Simulation summary

We ran DFT-PBEsol on AuNaC₂N₂ in R3̄, rhombohedral (+0.5% biaxial strain in the (0001) plane) and found that its mean electron effective mass is 0.21 m_e. When ordered LiTa₀.₅Nb₀.₅O₃ in Fm3̄m, cubic is calculated with revTPSS, the mean electron effective mass is 0.40 m_e. When B1 sodium iodide (-0.5% biaxial strain in the (111) plane) is calculated with TPSS, the mean electron effective mass is 0.28 m_e. When cubic strontium titanium oxide is calculated with DFT-PBEsol, the mean electron effective mass is 0.55 m_e. In the lab, SrTiO3 (Pm-3m) shows an electron mass of 1.3 m_e (density-of-states, degenerate n-type, Schottky barrier tunnelling). We ran DFT-PBE on MnCu₂GeS₄ in Pmn2₁, orthorhombic (+4.5% shear strain between [001] and [100]) (remark: doubtful: the gap is so narrow that the bands may be inverted) and found that its mean electron effective mass is 1.41 m_e. We ran r2SCAN+rVV10 on BN in P-6m2 (+2% biaxial strain in the (0001) plane) (remark: doubtful: the k-points may have missed a band edge, or a crossing of bands) and found that its mean electron effective mass is 0.76 m_e. When Al₂LuLaO₆ in R3, rhombohedral (+0.5% biaxial strain in the (0001) plane) is calculated with DFT-PBE (remark: doubtful), the mean electron effective mass is 5.80 m_e. When hafnium orthosilicate in P6̄m2, hexagonal (-1.5% biaxial strain in the (0001) plane) is calculated with AM05, the mean electron effective mass is 0.67 m_e. When ordered CdS₀.₂₅Se₀.₂₅Te₀.₅ in Pm, monoclinic (at 1.5 GPa) is calculated with DFT (LDA), the mean electron effective mass is 0.06 m_e. We ran DFT (LDA) on TiSiO4 in Cmmm and found that its mean electron effective mass is 0.82 m_e. When AlAgCs₂F₆ in Fm3̄m, cubic is calculated with DFT (LDA), the mean electron effective mass is 0.52 m_e. When AlB₂N₃ in Cmc2₁, orthorhombic (+1.6% biaxial strain in the (010) plane, other dimensions held) is calculated with DFT-r2SCAN, the mean electron effective mass is 0.87 m_e. We ran DFT-PBE on La3AgSiS7 in P63 (-1.5% biaxial strain in the (0001) plane) (remark: doubtful) and found that its mean electron effective mass is 1.02 m_e. We ran DFT-r2SCAN on KGeI3 in R3m (on the lattice of TlGeI3) and found that its mean electron effective mass is 0.37 m_e. When Sc2B3N5 in Fmm2 is calculated with rev-vdW-DF2, the mean electron effective mass is 0.43 m_e. When Nb₂TaK₃O₉ in Cm, monoclinic (+1% biaxial strain in the (001) plane) is calculated with DFT-PBE, the mean electron effective mass is 0.49 m_e. We ran DFT-PBEsol on K2NiF4-type Ca2SiO4 in I4/mmm (+2% biaxial strain in the (110) plane) and found that its mean electron effective mass is 0.62 m_e. When TlScCs₂Cl₆ in Fm3̄m, cubic (+1.6% biaxial strain in the (001) plane, other dimensions held) is calculated with DFT-PBEsol, the mean electron effective mass is 1.61 m_e. We ran DFT-r2SCAN on BaPbO3 in Imma and found that its mean electron effective mass is 0.54 m_e. When Cu₇InO₄ in C2/m, monoclinic is calculated with DFT-r2SCAN, the mean electron effective mass is 0.20 m_e. When AlCuAsCl in R3m, rhombohedral (+2.4% biaxial strain in the (0001) plane) is calculated with PBEsol+U, the mean electron effective mass is 0.19 m_e. We ran DFT-PBE on Li6Hf2O7 in C2/c (-1.2% uniaxial strain along [100]) and found that its mean electron effective mass is 0.78 m_e. We ran DFT-PBEsol on ordered In₀.₅Ga₀.₂₅Al₀.₂₅N in P3m1, trigonal (-1.6% biaxial strain in the (0001) plane) and found that its mean electron effective mass is 0.09 m_e. When a 2D slab of MoSSe is calculated with GFN1-xTB (tight binding), the mean electron effective mass is 0.56 m_e. We ran DFT-PBEsol on ordered Sc₀.₄In₀.₄Ga₀.₂N in R3m, rhombohedral and found that its mean electron effective mass is 0.36 m_e. When SbTaO₄ in Pmn2₁, orthorhombic is calculated with DFT-PBEsol (remark: doubtful), the mean electron effective mass is 1.91 m_e. We ran DFT-PBEsol on LiH₂OBr in Cmcm, orthorhombic and found that its mean electron effective mass is 0.37 m_e. We ran DFT-PBEsol on B4Sb3P in P-43m and found that its mean electron effective mass is 0.32 m_e. We ran MS2 on ordered Mg₀.₅Hg₀.₅Se₀.₅Te₀.₅ in Pmm2, orthorhombic and found that its mean electron effective mass is 0.10 m_e. When Y2InGaO6 in P-6m2 is calculated with DFT-PBE, the mean electron effective mass is 0.37 m_e. We ran DFT-PBE on CdZnGa4O8 in C2/m (+1% biaxial strain in the (001) plane, other dimensions held) and found that its mean electron effective mass is 0.17 m_e. When Al₂In₃BN₆ in Cm, monoclinic is calculated with DFT-PBE, the mean electron effective mass is 0.18 m_e.